Formula; Symmetry; Functional; Remark; ΔEf [eV/atom]
ZrPo; No. 194; r²SCAN; -; -0.36
Au2SrGeS2Se2; No. 18; mBEEF; doubtful: it includes the strain energy of another functional's geometry; -0.77
SnInHf4; No. 65; RPA@r²SCAN; -; -0.24
SmSF; No. 166; SOGGA; doubtful: it includes the strain energy of another functional's geometry; -2.61
Pd6Se; No. 166; r²SCAN; -; -0.03
ZnCoNbSc; No. 99; MACE-MPA-0 (machine-learned potential); -; -0.18
AlFe3U2; No. 194; optB86b-vdW; doubtful: it includes the strain energy of another functional's geometry; -0.22
Zr2SnB; R-3m; RPA@r²SCAN; -; -0.64
Mn4Pd8MgInBi2; C2/m; PBEsol; -; -0.24
BiSnAg2Au; No. 156; PBEsol; -; 0.14
AlGa3N2As2; No. 6; HSE06; doubtful: it includes the strain energy of another functional's geometry; -0.27
MoSnS4; No. 8; HSE06; doubtful: it includes the strain energy of another functional's geometry; -0.37